DFT results

orthorhombic CaSe3Sr2 (Cmcm); HSE06; lattice constant a 12.74 Å; lattice constant b 7.356 Å; lattice constant c 7.555 Å; density 4.241 g/cm³; mean distance to the nearest neighbour 3.064 Å; shortest distance from Se to its first shell of neighbours 3.030 Å
monoclinic MgPbSe4Sn2 (P2/m), +5.4% shear, axes [100] and [010]; MACE-MPA-0 (machine-learned potential); energy relative to the unstrained cell 5.042 meV/atom; shear stress 1.111 GPa
M'-LuO4Ta (P2/c), -1% isotropic strain within the (100) plane; PBEsol; hole mass (harmonic mean over directions) 1.826 m_e; energy relative to the unstrained cell 2.327 meV/atom; mean in-plane stress, positive in tension -2.851 GPa
sudovikovite (PtSe2), +3.38% shear, axes [1-100] and [11-20]; r2SCAN+D3(BJ); mean distance to the nearest neighbour 2.501 Å; shortest distance from Se to its first shell of neighbours 2.501 Å; longest distance from Se to its first shell of neighbours 2.528 Å
rhombohedral P (R-3m); HSE06+D3(BJ); mean electron mass 0.42 m_e; vs expt.: P (black phosphorus, Cmce): electron mass = 0.362 m_e (single crystal, cyclotron mass, field perpendicular to ab plane, 1.3-3.2 meV, cyclotron resonance)
UIrAl (P-62m); optPBE-vdW (remark: doubtful: it includes the strain energy of another functional's geometry); energy of formation -0.70 eV/atom
monoclinic Ba4CoGa8Ni3 (Cm); LDA; density of states within about 0.4 eV of the Fermi level 0.645 states/eV per atom
monoclinic C6H8N2O2 (P21/c), pressurized to 6 GPa; PET-OMat-S+D3(BJ) (machine-learned potential); lowest optical phonon at the zone centre (negative if imaginary) 95.70 cm⁻¹
hexagonal AlGaN2Ti4 (P-6m2); LDA; density of states within about 0.2 eV of the Fermi level 0.434 states/eV per atom
hafnon (HfO4Si), +1% uniaxial deformation along [001]; HSE06+BSE; binding energy of the lowest direct exciton 1.004 eV; energy of the lowest bright exciton 6.621 eV; refractive index at 589 nm with excitons 2.022
C2H6Cd (P21/c); HSE06+D3; calculated smallest direct gap 5.078 eV
TaMo2S4 (C2/m); PBEsol+DMFT; largest lasting moment of a d shell in the paramagnet 0.106 μB; largest instantaneous moment of a d shell 1.715 μB; mass enhancement of the quasiparticles 1.081
Ca2MnBiO6 (C2/m), -1.6% uniaxial strain along [010]; r2SCAN; longest distance from O to its first shell of neighbours 1.950 Å; mean transverse strain 0.409 %
rhombohedral PdPt3Se8 (R-3m); r2SCAN+D3(BJ); lattice constant a 7.378 Å; lattice constant c 17.08 Å; density 8.189 g/cm³; mean distance to the nearest neighbour 2.506 Å
rhombohedral LiSe2V (R3m), +0.75% isotropic strain within the (0001) plane; r2SCAN; mean electron mass 1.01 m_e
HfS3 (P21/m), +3% uniaxial strain along [100], other dimensions held; LDA; mean electron mass 0.57 m_e
Mn3Si (Fm-3m), +0.5% uniaxial strain along [111]; PBEsol (remark: doubtful); calculated band gap 0.00 eV; vs expt.: unstrained Mn3Si (Fm-3m): band gap = 0 eV (metallic, no gap)
Zr6RuRh (I4/mmm); r2SCAN; elastic constant C33 163.5 GPa; elastic constant C44 60.01 GPa; Poisson's ratio (Hill average) 0.321; longitudinal speed of sound in a polycrystal 4.932 km/s; transverse speed of sound in a polycrystal 2.531 km/s; elastic Debye temperature 310.1 K
rhombohedral PtTiV3Zr (R3m); PET-OMat-S (machine-learned potential); elastic constant C44 63.26 GPa; Poisson's ratio (Hill average) 0.348; longitudinal speed of sound in a polycrystal 5.340 km/s; transverse speed of sound in a polycrystal 2.579 km/s; elastic Debye temperature 342.2 K
Co2SSe (I-42d); PBEsol; calculated band gap 0.00 eV
orthorhombic Ge5SiSn2 (Pmm2); LDA; calculated band gap 0.00 eV
monoclinic C8H2F4O4 (C2/m), pressurized to 4.5 GPa; HSE06+D3; volume 9.8 Å³/atom
monoclinic C12H12S4 (C2/m), pressurized to 4.5 GPa; rVV10; calculated band gap 1.45 eV
Ni2SiO4 (Fd-3m); revM06; net moment 0.57 μB/atom
orthorhombic CPtSiSn (Pmm2); mBEEF; density of states within about 0.2 eV of the Fermi level 0.307 states/eV per atom
orthorhombic CrCuO4 (Cmcm), +1.6% axial strain along [100] at fixed cross-section; r2SCAN; net moment 0.17 μB/atom
hexagonal FePdS2 (P-6m2), keeping the VPdS2 lattice; PBEsol; longitudinal speed of sound in a polycrystal 4.969 km/s; transverse speed of sound in a polycrystal 2.676 km/s; elastic Debye temperature 359.1 K
tetragonal Cu6Nb2PtTi (P4mm); LDA; density of states within about 0.2 eV of the Fermi level 0.768 states/eV per atom
Ba4Mg3Li (P4/mmm); PET-OMAD-S (machine-learned potential); shear modulus (Hill average) 8.61 GPa; Young's modulus (Hill average) 21.41 GPa; elastic constant C11 21.69 GPa; elastic constant C12 10.51 GPa; elastic constant C13 10.91 GPa; elastic constant C33 17.39 GPa
COS (R3m); LDA; hole mass (harmonic mean over directions) 3.016 m_e
orthorhombic Al8SeTe3 (Amm2); r2SCAN (remark: doubtful: it relaxed to a cell whose proportions differ from the given one's by over 8%; without LO-TO splitting); top optical phonon 423 cm-1
orthorhombic CoCuRu2W4 (Amm2), +1% uniaxial deformation along [001]; r2SCAN; density of states within about 0.2 eV of the Fermi level 0.643 states/eV per atom; uniaxial stress, positive in tension 3.057 GPa